1. OsTcO$_{6}$ (space group P4/mmm, #123): PET-OMat-S (machine-learned potential) single-crystal elastic constant C44 69.29 GPa
2. HfWN$_{2}$ (space group P$\bar{6}$m2, #187): PET-OMat-S (machine-learned potential) (remark: without LO-TO splitting) highest Γ-point phonon frequency 590 1/cm